First-principles data

formula	system	method	remark	Hf 4f core-electron binding energy (CEBE) minus its mean inside the monoclinic HfO2 without the defect [eV]
monoclinic HfO2(001) on amorphous SiO2	Hf atom (bonded to 5 O at 2.00 to 2.63 Å and 1 Hf at 3.24 Å; 1.7 Å from the defect's centre; 1.1 Å into the monoclinic HfO2 from the interface) at an O vacancy (charge 0; 0.7 Å into the monoclinic HfO2 from the interface) in a stack	r2SCAN ΔSCF on HSE06 geometries	atoms' shifts narrowly missed their lab check; one small model of the interface; the frozen core made Hf's shifts 21% too large in test molecules	-0.69